Computed values

Within r²SCAN, SrSnTa2O7 (I-4m2) is found to have a mass density of 6.91 g/cm³. K3MnN3 (C2/m) was studied in r²SCAN, where its hole effective mass along a direction 12° from [101] equals 4.3 m0, its effective hole mass parallel to b equals 11 m0 and its hole effective mass along a direction 5° from [10−1] equals 28 m0.